compound; symmetry; case; theory; work function [eV]
(11-20)-oriented intermetallic Co2NiCu surface; P3m1; thickness t = 7.4 Å; vdW-DF-C09; 4.16
calcium platinum germanide (CaPtGe); Imm2; (100) facet, thickness t = 10.8 Å; SCAN+rVV10; 3.73
(110)-oriented intermetallic Y5Cu4Ga surface; P4/mmm; thickness t = 9.7 Å; HSE12s; 3.31
(001)-oriented intermetallic Fe4PdNi7 surface; P-1; thickness t = 6.1 Å; GGA-PBEsol; 5.08
(001)-oriented intermetallic MgGa12 surface; Im-3; thickness t = 7.7 Å; GGA-PBEsol; 4.05
(010)-oriented intermetallic W2Mo2Co surface; Cm; thickness t = 6.3 Å; GGA-PBEsol; 4.08
barium copper oxide (BaCuO2); P3121; (10-10) facet, thickness t = 16.3 Å; OFR2; 3.68
(001)-oriented intermetallic SrGa2Al surface; Pnma; thickness t = 17.2 Å; GGA-PBEsol; 3.60
Y2BiTe; R-3m; (11-20) surface, 6.6 Å film; GGA-PBEsol; 3.50
Ta4AlSi; I422; (100) surface, 6.2 Å film; HSE; 3.78
(100)-oriented intermetallic SrLa5Au6 surface; Cmmm; thickness t = 7.9 Å; r²SCAN; 2.79
(101)-oriented intermetallic LuPb2 surface; I4/mmm; thickness t = 14.5 Å; LDA; 4.14